Calculated properties

| compound | system | functional | remark | result |
|---|---|---|---|---|
| reaction Ir(CH2CHCHCH2)(Cp)* → Ir(CH2CHCHCH2)* + (Cp)* on Ir(211) precovered with 7.7 O per nm² | cell cross-section 1.82 nm^2 | harmonic transition-state theory on r²SCAN+rVV10//rev-vdW-DF2 | the same calculation in rev-vdW-DF2 missed its lab check on clean surfaces' barriers; the barrier may be too high, as the path starts above the reactants' lowest state; DFT didn't follow the whole path; may be too fast, as any rise to the separated fragments isn't counted | log10 k_fwd (s⁻¹) at 200 °C -4.9; log10 k_fwd (s⁻¹) at 300 °C -1.9; log10 k_fwd (s⁻¹) at 400 °C 0.2; log10 γ (reaction probability per gas-phase collision with the surface, no blocking by the layer, 300 °C) 0.0 |
| dissociation of Rh(acac)3* into Rh(acac)2* and acac* on Rh(111) with 23.5 preadsorbed B atoms per nm² | 1.57 nm² cell, acac: acetylacetonate | harmonic transition-state theory on r²SCAN+rVV10//rev-vdW-DF2 | the same calculation in rev-vdW-DF2 missed its lab check on clean surfaces' barriers; the surface itself rearranges; the layer has a lower arrangement that the search missed; the energy of spin polarization is rev-vdW-DF2's; the search may have missed a lower arrangement of the layer; DFT didn't follow the whole path; the slab's lower magnetic state isn't used; may be too fast, as any rise to the separated fragments isn't counted | log10 k_fwd (s⁻¹) at 200 °C 1.2; log10 k_fwd (s⁻¹) at 300 °C 3.2; log10 k_fwd (s⁻¹) at 400 °C 4.7 |
| reaction Hf(HCl)CpNCl* → HfCpNCl* + HCl* on Hf/N-terminated HfN(100) | - | harmonic transition-state theory on rev-vdW-DF2 | this method missed its lab check on barriers; an earlier saddle may be higher; a reactant or product has no intact minimum | log10 k_fwd (s⁻¹) at 200 °C 10.0; log10 k_fwd (s⁻¹) at 300 °C 10.7; log10 k_fwd (s⁻¹) at 400 °C 11.1 |
| reaction NiCp(NO)* → Ni(NO)* + (Cp)* on Al/Ni-terminated NiAl(110) precovered with 3.0 (Cp) per nm² | cell cross-section 1.64 nm^2 | harmonic transition-state theory on r²SCAN+rVV10//rev-vdW-DF2 | the same calculation in rev-vdW-DF2 missed its lab check on clean surfaces' barriers; a lower path may have been missed; only an estimate, as no saddle converged; may be too fast, as any rise to the separated fragments isn't counted | log10 k_fwd (s⁻¹) at 200 °C -12.3; log10 k_fwd (s⁻¹) at 300 °C -7.6; log10 k_fwd (s⁻¹) at 400 °C -4.2; log10 γ (reaction probability per gas-phase collision with the surface, no blocking by the layer, 300 °C) -8.7 |
| the reaction Ti(N(CH3)2)3(Cp)* → Ti(N(CH3)2)2(Cp)* + N(CH3)2* on Si-terminated C54-TiSi2(111) precovered with 8.8 Cl per nm² | 1.82 nm² cell | harmonic transition-state theory on rev-vdW-DF2 | this method missed its lab check on clean surfaces' barriers; the surface itself rearranges; the layer rearranges into a lower form than its reference; an adsorbed state may be short-lived; counts from the reactant's rearranged layer; the top may be too high, as its layer is in a higher form than the reactant's; may include a further rebuilding of the surface; may be too fast, as any rise to the separated fragments isn't counted | log10 k_fwd (s⁻¹) at 200 °C 0.0; log10 k_fwd (s⁻¹) at 300 °C 1.8; log10 k_fwd (s⁻¹) at 400 °C 3.1 |
| reaction Cu(hfac)2* → Cu(CF3C(O)CC(CF3)O)(hfac)* + H* on Al-terminated θ-CuAl2(001) precovered with 2.7 C2H5 per nm² | 1.83 nm² cell, hfac: hexafluoroacetylacetonate | harmonic transition-state theory on RPBE//rev-vdW-DF2 | the surface itself rearranges; it may split as it lands; a lower path, on which other bonds change too, may exist; may be too fast, as any rise to the separated fragments isn't counted; further bonds break past the saddle | log10 k_fwd (s⁻¹) at 200 °C -17.9; log10 k_fwd (s⁻¹) at 300 °C -12.4; log10 k_fwd (s⁻¹) at 400 °C -8.6 |
| the reaction Al(Me-amd)Cl2* → Al(Me-amd)Cl* + Cl* on Al/Ru-terminated RuAl(110) | Me-amd: N,N'-dimethylacetamidinate | harmonic transition-state theory on optB88-vdW//rev-vdW-DF2 | the same calculation in rev-vdW-DF2 missed its lab check on barriers | log10 k_fwd (s⁻¹) at 200 °C 11.1; log10 k_fwd (s⁻¹) at 300 °C 11.3; log10 k_fwd (s⁻¹) at 400 °C 11.4; log10 of the reverse rate constant in s⁻¹ at 300 °C, per site at unit coverages 9.8; common logarithm of the reaction probability per molecule striking the surface from the gas at 300 °C 0.0 |
| elementary step MoOF4* → MoF4* + O* on Al-covered Mo(110) with 14.3 preadsorbed Al atoms per nm² | cell cross-section 1.12 nm^2 | harmonic transition-state theory on RPBE//rev-vdW-DF2 | an adsorbed state may be short-lived; it may split as it lands; the barrier may be far too high, as the path may not begin at the reactant's lowest pose; the barrier may be far too high, as the top wasn't joined to the reactant; no saddle, as the path falls straight to the products; may be too fast, as any rise to the separated fragments isn't counted | log10 k_fwd (s⁻¹) at 200 °C 5.1; log10 k_fwd (s⁻¹) at 300 °C 6.3; log10 k_fwd (s⁻¹) at 400 °C 7.2 |
| reaction Ru(Me-amd)2(CO)2* + O* → Ru(Me-amd)(CO)2* + CH3NC(CH3)(O)NCH3* on Ru(0001) | Me-amd: N,N'-dimethylacetamidinate | harmonic transition-state theory on optB88-vdW//rev-vdW-DF2 | the same calculation in rev-vdW-DF2 missed its lab check on barriers; the saddle is only one stage's, and another may be higher; the barrier may be far too high, as the path may not begin at the reactant's lowest pose; DFT didn't follow the whole path | log10(k_f/s⁻¹) at 200 °C, per site at unit coverages -11.8; log10(k_f/s⁻¹) at 300 °C, per site at unit coverages -7.5; log10(k_f/s⁻¹) at 400 °C, per site at unit coverages -4.5 |
| CH3C(O)CHC(CH2)O elimination step Co(CH3C(O)CHC(CH2)O)(acac)2* ⟶ Co(acac)2* + CH3C(O)CHC(CH2)O* on a Co(0001) slab | acac: acetylacetonate | harmonic transition-state theory on RPBE//rev-vdW-DF2 | close to its periodic image, so may depend on the cell's size; only an estimate, as no saddle converged | log10 k_fwd (s⁻¹) at 200 °C -6.6; log10 k_fwd (s⁻¹) at 300 °C -3.6; log10 k_fwd (s⁻¹) at 400 °C -1.4; log10 of the reverse rate constant in s⁻¹ at 300 °C, per site at unit coverages -0.8 |
| SiF2N(CH3)2(ads) → SiFN(CH3)2(ads) + F(ads) on tetragonal MoSi2(110) (Mo/Si termination) | - | harmonic transition-state theory on rev-vdW-DF2 | this method missed its lab check on barriers | log10 k_fwd (s⁻¹) at 200 °C 2.1; log10 k_fwd (s⁻¹) at 300 °C 4.2; log10 k_fwd (s⁻¹) at 400 °C 5.7; log10 of the reverse rate constant in s⁻¹ at 300 °C, per site at unit coverages 9.6 |
| reaction CoCp(CO)2* → Co(CO)2* + (Cp)* on Co/Si-terminated CoSi(100) precovered with 14.1 Si per nm² | cell cross-section 1.56 nm^2 | harmonic transition-state theory on r²SCAN+rVV10//rev-vdW-DF2 | the same calculation in rev-vdW-DF2 missed its lab check on clean surfaces' barriers; the surface itself rearranges; the barrier may be too high, as the path starts above the reactants' lowest state; DFT didn't follow the whole path; the slab's lower magnetic state isn't used; may be too fast, as any rise to the separated fragments isn't counted | log10 k_fwd (s⁻¹) at 200 °C 7.4; log10 k_fwd (s⁻¹) at 300 °C 8.5; log10 k_fwd (s⁻¹) at 400 °C 9.3 |
| H-transfer step from adsorbed CH3CHOH to the Pt(111) surface, CH3CHOH* → CH3CHO* + H* | - | harmonic transition-state theory on r²SCAN+rVV10//rev-vdW-DF2 | the same calculation in rev-vdW-DF2 missed its lab check on barriers | log10 k_fwd (s⁻¹) at 200 °C 7.2; log10 k_fwd (s⁻¹) at 300 °C 8.4; log10 k_fwd (s⁻¹) at 400 °C 9.3; log10 of the reverse rate constant in s⁻¹ at 300 °C, per site at unit coverages 9.4 |
| the reaction IrCl3* → IrCl2* + Cl* on Si-terminated IrSi(011) (axes b < a < c) precovered with 12.7 H per nm² | 1.57 nm² cell | harmonic transition-state theory on optB88-vdW//rev-vdW-DF2 | the same calculation in rev-vdW-DF2 missed its lab check on clean surfaces' barriers; it may split as it lands; the barrier may be too high, as the path starts above the reactants' lowest state; no saddle, and the path may rise further; may be too fast, as any rise to the separated fragments isn't counted | log10 k_fwd (s⁻¹) at 200 °C 3.1; log10 k_fwd (s⁻¹) at 300 °C 4.9; log10 k_fwd (s⁻¹) at 400 °C 6.1 |
| Ta(CH3)3Cl2* + H* → Ta(CH3)2Cl2* + CH4* on Al3Ta(110) (Al termination, precovered with 17.2 H per nm²) | cell cross-section 1.4 nm^2 | harmonic transition-state theory on r²SCAN+rVV10//rev-vdW-DF2 | the same calculation in rev-vdW-DF2 missed its lab check on clean surfaces' barriers; the surface itself rearranges; the layer rearranges into a higher form than its reference, and a lower one may exist; the barrier may be too high, as the path starts above the reactants' lowest state; the search may have missed a lower arrangement of the layer; may include a further rebuilding of the surface; may be too fast, as any rise to the separated fragments isn't counted | log10(k_f/s⁻¹) at 200 °C, per site at unit coverages -19.2; log10(k_f/s⁻¹) at 300 °C, per site at unit coverages -13.5; log10(k_f/s⁻¹) at 400 °C, per site at unit coverages -9.5 |
| the reaction SiH2Cl2* → SiH2Cl* + Cl* on Co/Si-terminated CoSi2(110) | - | harmonic transition-state theory on rev-vdW-DF2 | this method missed its lab check on barriers; it probably has a faster way to split | log10 k_fwd (s⁻¹) at 200 °C 7.6; log10 k_fwd (s⁻¹) at 300 °C 8.4; log10 k_fwd (s⁻¹) at 400 °C 8.9; log10 of the reverse rate constant in s⁻¹ at 300 °C, per site at unit coverages 0.9; common logarithm of the reaction probability per molecule striking the surface from the gas at 300 °C -4.2 |